Computed values

DFT (PBEsol) run on Mg₃CdHgSSe₄ (space group Pm) finished: calculated Eg = 0.6 eV
r2SCAN+SOC run on MoW₃Ge₄Si₄ (space group I4mm) (remark: doubtful: it includes the strain energy of another functional's geometry) finished: ΔEf = -0.1 eV per atom